| crystal | symmetry | system | theory | remark | result |
|---|---|---|---|---|---|
| CaMgZr$_2$P$_4$ | P4/mmm, no. 123 | - | DFT-PBEsol | doubtful: it includes the strain energy of another functional's geometry | formation enthalpy -1.06 eV atom⁻¹ |
| SnCuO$_2$ | - | freestanding sheet, +1.2% in-plane uniaxial strain perpendicular to the shortest lattice vector | DFT-PBE | doubtful | mean density of states in a window of roughly ±0.2 eV centred on E$_F$ 0.283 states/eV per atom; elastic strain energy 0.678 meV per atom |